{"compound": "aminated m-HfO2(001) with 3.8 bridging NH2/nm² and 3.8 bridging OH/nm²", "system": "surface O atom (bonded to 2 Hf, and to Mo of the adsorbate; accepting an H bond from O; 0.4 Å below the adsorbate-free surface's top heavy atom) beside intact adsorbed MoO2Cl2, coverage 0.95 per nm²", "method": "r²SCAN+rVV10", "remark": "the surface is metastable, as it has a lower form", "shortest bond length O-Hf [Å]": 2.09, "longest bond length O-Hf [Å]": 2.12, "bond length O-Mo (to the adsorbate) [Å]": 1.98, "hydrogen-bond length from H to its acceptor (accepted from O) [Å]": 1.70}